DFT results

WMoSSe3 (Cm), -1.6% biaxial strain in the (100) plane; PBE+D3(BJ) (remark: doubtful); effective mass of electrons 0.47 m_0
wurtzite cadmium(II) selenide; PW91 (remark: without LO-TO splitting); highest phonon wavenumber at q = 0 (without LO–TO splitting) 183 1/cm
monoclinic ordered SnS₀.₅Se₁.₅ (#5); WC; computed min. direct gap 1.163 eV
monoclinic ordered MoS₁.₇₅Se₀.₂₅ (#6); PBE+D3(BJ); mean atomic volume 17.6 Å^3/atom